Calculations on In4GeS3 (space group I4/mmm) ([100] axis strained uniaxially by +2%) with r²SCAN+rVV10 yield an electronic DOS in a window of about ±0.2 eV centered on the Fermi energy of 0.246 states/eV per atom.
Calculations on Cd2SnGeAs4 (space group I-42m) with HSE06 yield an electronic DOS in a window of about ±0.2 eV centered on the Fermi energy of 0.017 states/eV per atom.
With SCAN+rVV10, we obtain for Pt2Cu3Al3 (space group P-62m) an electronic DOS in a window of about ±0.2 eV centered on the Fermi energy of 0.255 states/eV per atom.
With GAM, we obtain for Ti3Al5 (space group Cmmm) an electronic DOS in a window of about ±0.2 eV centered on the Fermi energy of 0.686 states/eV per atom.
Calculations on A15 Nb3Sn (space group Pm-3n) (-1.6% uniaxial strain along [001]) with PBEsol yield an electronic DOS in a window of about ±0.2 eV centered on the Fermi energy of 1.310 states/eV per atom, an energy relative to the unstrained structure of 0.045 meV atom⁻¹ and an axial stress under uniaxial loading (tensile positive) of -2.345 GPa.
With HSE06, we obtain for LuAl2Si2 (space group P-3m1) ((0001) plane strained biaxially by -0.8%) an electronic DOS in a window of about ±0.2 eV centered on the Fermi energy of 0.266 states/eV per atom, an energy relative to the unstrained structure of 1.217 meV atom⁻¹ and an average in-plane stress (tensile positive) of -1.281 GPa.
Calculations on Zr3NbGa2C2 (space group P3m1) (keeping the Zr3NbAl2C2 lattice) with PBEsol yield an electronic DOS in a window of about ±0.2 eV centered on the Fermi energy of 0.358 states/eV per atom.
With WC, we obtain for Sc2TiGaC (space group P4/mmm) an electronic DOS in a window of about ±0.2 eV centered on the Fermi energy of 0.484 states/eV per atom.
With PBEsol, we obtain for Ag2Cu3Al3 (space group R32) (on the lattice of Ag2Zn3Al3) an electronic DOS in a window of about ±0.2 eV centered on the Fermi energy of 0.323 states/eV per atom.
With HSE12s, we obtain for YPdAuAg (space group I-4m2) an electronic DOS in a window of about ±0.2 eV centered on the Fermi energy of 0.428 states/eV per atom and an average Fermi velocity of 5.546 10⁵ m/s.
Calculations on IrCo3Al4 (space group P4/mmm) with r2SCAN yield an electronic DOS in a window of about ±0.2 eV centered on the Fermi energy of 0.441 states/eV per atom.
Calculations on Mo2Si3C5 (space group R3m) ([0001] axis strained uniaxially by -1%) with r2SCAN yield an electronic DOS in a window of about ±0.2 eV centered on the Fermi energy of 0.301 states/eV per atom, an energy relative to the unstrained structure of 1.549 meV atom⁻¹ and an axial stress under uniaxial loading (tensile positive) of -4.323 GPa.
With LDA, we obtain for V2In (space group I4/mmm) (-3% biaxial strain in (001), no Poisson relaxation) an electronic DOS in a window of about ±0.2 eV centered on the Fermi energy of 0.649 states/eV per atom, an average Fermi velocity of 3.693 10⁵ m/s, an energy relative to the unstrained structure of 36.69 meV atom⁻¹ and an average in-plane stress (tensile positive) of -13.68 GPa.
Calculations on GaAl3N3As (space group Cm) (at a pressure of 6 GPa) with LAK yield an electronic DOS in a window of about ±0.2 eV centered on the Fermi energy of 0.051 states/eV per atom.
With PBEsol, we obtain for Sc3SiC (space group Pm-3m) an electronic DOS in a window of about ±0.2 eV centered on the Fermi energy of 0.450 states/eV per atom, a GH of 93.09 GPa, an E_Hill of 220.2 GPa, an elastic constant C11 of 273.4 GPa, an elastic constant C12 of 36.84 GPa and an elastic constant C44 of 79.25 GPa.
Calculations on TiPtAuLi (space group I-4m2) with AM05 yield an electronic DOS in a window of about ±0.2 eV centered on the Fermi energy of 0.683 states/eV per atom and an average Fermi velocity of 4.832 10⁵ m/s.
Calculations on InGaSbP (space group P4/nmm) with GAM (remark: doubtful) yield an electronic DOS in a window of about ±0.2 eV centered on the Fermi energy of 0.424 states/eV per atom.
Calculations on Ta3PtN (space group Pmmm) with MS-PBEl yield an electronic DOS in a window of about ±0.2 eV centered on the Fermi energy of 0.644 states/eV per atom.
Calculations on Au4Si (space group I-42m) with r²SCAN+D3(BJ) yield an electronic DOS in a window of about ±0.2 eV centered on the Fermi energy of 0.110 states/eV per atom.
With PBEsol, we obtain for orthorhombic chromium monoboride ([001]–[010] shear strain: +1.5%) an electronic DOS in a window of about ±0.2 eV centered on the Fermi energy of 0.664 states/eV per atom, an average Fermi velocity of 3.420 10⁵ m/s, an energy relative to the unstrained structure of 1.358 meV atom⁻¹ and a shear stress σs of 3.578 GPa.
Calculations on Mg2Cu6C (space group Fm-3m) with HSE12 (remark: doubtful) yield an electronic DOS in a window of about ±0.2 eV centered on the Fermi energy of 0.270 states/eV per atom.
With r2SCAN, we obtain for Sc2SeS (space group P6_3/mmc) an electronic DOS in a window of about ±0.2 eV centered on the Fermi energy of 0.378 states/eV per atom.
Calculations on Pt6MgAl (space group Fm-3m) with mBEEF yield an electronic DOS in a window of about ±0.2 eV centered on the Fermi energy of 0.600 states/eV per atom.
With r²SCAN+rVV10, we obtain for YPdAs (space group P63mc) an electronic DOS in a window of about ±0.2 eV centered on the Fermi energy of 0.275 states/eV per atom.
Calculations on La2RuAgC (space group P4/mmm) with PBEsol yield an electronic DOS in a window of about ±0.2 eV centered on the Fermi energy of 0.529 states/eV per atom, a GH of 38.91 GPa, an E_Hill of 103.3 GPa, an elastic constant C11 of 174.3 GPa, an elastic constant C12 of 37.16 GPa and an elastic constant C13 of 44.23 GPa.
Calculations on AgPdP (space group F-43m) with r2SCAN yield an electronic DOS in a window of about ±0.2 eV centered on the Fermi energy of 0.515 states/eV per atom, an average Fermi velocity of 7.687 10⁵ m/s, a ħω_p (directional average) of 6.957 eV and a direction-averaged ρλ of 7.874 10⁻¹⁶ Ω m².
With HSE06, we obtain for IrRh3 (space group Pmmm) an electronic DOS in a window of about ±0.2 eV centered on the Fermi energy of 0.876 states/eV per atom and an average Fermi velocity of 5.862 10⁵ m/s.
With HSE06, we obtain for NbPd6Sn (space group P4/mmm) an electronic DOS in a window of about ±0.2 eV centered on the Fermi energy of 0.428 states/eV per atom.
With r²SCAN+SOC, we obtain for AlB2-type BaGa2 an electronic DOS in a window of about ±0.2 eV centered on the Fermi energy of 0.554 states/eV per atom and an average Fermi velocity of 3.369 10⁵ m/s.
Calculations on Pt2CdZn (space group Pmmm) (keeping the Pt2AgZn lattice) with HSE06 yield an electronic DOS in a window of about ±0.2 eV centered on the Fermi energy of 0.208 states/eV per atom and an average Fermi velocity of 11.77 10⁵ m/s.
With LDA, we obtain for Ti6InSn2 (space group P-62m) an electronic DOS in a window of about ±0.2 eV centered on the Fermi energy of 0.787 states/eV per atom.
Calculations on HfMoGe4 (space group C2/m) (on the lattice of NbMoGe4) with rev-vdW-DF2 yield an electronic DOS in a window of about ±0.2 eV centered on the Fermi energy of 0.307 states/eV per atom.